Simulation summary

Calculations on K2Mg2AsSb in P4mm, tetragonal with r²SCAN yield a ΔEf of -0.78 eV/atom.